First-principles data

Q: What does PBEsol give for the (010) surface of Ba2Si3Ge (Imm2) (9.4 Å film)?
A: The work function is 2.87 eV.

Q: What does PBE give for the (1 0 0) surface plane of orthorhombic tantalum niobium nitride (TaNb3N4) (Imm2) (4.4 Å slab)?
A: The work function is 3.97 eV.

Task: estimate the r²SCAN result for trigonal Nb2WCN2(11-20) surface (P3m1) (7.4 Å slab).
Answer: work function 4.28 eV

Task: estimate the PBEsol result for monoclinic Ag-Cu-In compound AgCuIn6(1 1 0) surface (C2/m) (3.9 Å slab).
Answer: work function 4.21 eV

Task: estimate the PBEsol result for the (010) surface of CoFe (Cmmm) (4.0 Å film).
Answer: work function 5.00 eV

Task: estimate the PBE result for the (1 0 0) surface plane of monoclinic gold bismuth telluride (AuBiTe4) (P2/m) (17.6 Å slab).
Answer: work function 5.03 eV

Task: estimate the r²SCAN result for MnP-type nickel monosilicide(1 0 0) surface (5.2 Å slab).
Answer: work function 5.02 eV
Experiment gives NiSi (Pnma) a work function of 4.82 eV.

Q: What does PBE give for the (1 0 0) surface plane of orthorhombic platinum palladium germanide (PtPdGe2) (Pmn2_1) (5.5 Å slab)?
A: The work function is 4.53 eV.

Task: estimate the r²SCAN result for the (001) surface of η-AuSn4 (Ccce) (9.8 Å film).
Answer: work function 4.43 eV

Q: What does r²SCAN give for a Bi(Nb) center in a sheet of NbSSe (x_Bi = 25%) (remark: doubtful)?
A: The work function is 5.82 eV.

Q: What does LDA give for the (0 0 1) surface plane of orthorhombic cobalt monoboride (CoB) (Pnma) (7.7 Å slab)?
A: The work function is 5.41 eV.

Task: estimate the PBEsol result for 1T-palladium ditelluride(10-10) surface (14.0 Å slab).
Answer: work function 4.81 eV

Task: estimate the r²SCAN result for the (0 0 1) surface plane of orthorhombic yttrium indium nitride (YIn2N3) (Immm) (10.0 Å slab).
Answer: work function 5.06 eV

Q: What does PBEsol give for hexagonal Au-Cu-Sn compound AuCuSn2(11-20) surface (P-6m2) (4.2 Å slab)?
A: The work function is 4.42 eV.

Q: What does revPBE give for the (1 0 0) surface plane of orthorhombic zirconium vanadium phosphide (ZrVP) (Pnma) (6.6 Å slab)?
A: The work function is 4.08 eV.

Q: What does PBEsol give for the (1 1 0) surface plane of tetragonal niobium tantalum carbide (NbTaC2) (P4/mmm) (6.7 Å slab)?
A: The work function is 3.51 eV.